Calculated properties

compound & space group & system & method & remark & result \\
\hline
monoclinic HfO2 & P21/c & Pd on Hf's site, net spin 1 μB at charge +1 and 0 μB at charge 0 & DD-r2SCAN & the host also self-traps holes; such barriers missed their lab check, and real ones can be far lower & classical thermal barrier for hole capture from the 1D configuration-coordinate model, starting charge state 0 0.00 eV; nonradiative hole capture barrier in the Marcus approximation, charge state 0 before capture 0.00 eV \\
β-Si3N4 & P63/m & interstitial H next to interstitial O, net spin 1 μB at charge -2 and 0 μB at charge -3, in a metastable form at charge -2 & DD-r2SCAN & one charge is never the lowest (negative U); the pair isn't bound at some charges; such barriers missed their lab check, and real ones can be far lower & classical barrier for electron capture at charge state -2 (configuration-coordinate diagram) 0.55 eV; ΔE$_b$ for e⁻ capture (Marcus), initial charge state -2 0.61 eV; nonradiative hole capture barrier in the Marcus approximation, charge state -3 before capture 0.37 eV \\
wurtzite gallium nitride & - & osmium dopant on a gallium site, net spin 1 μB at charge +2 and 0 μB at charge +1 & HSE06 & such barriers missed their lab check, and real ones can be far lower & classical barrier for electron capture at charge state +2 (configuration-coordinate diagram) 1.42 eV; ΔE$_b$ for e⁻ capture (Marcus), initial charge state +2 1.38 eV; nonradiative hole capture barrier in the Marcus approximation, charge state +1 before capture 0.12 eV \\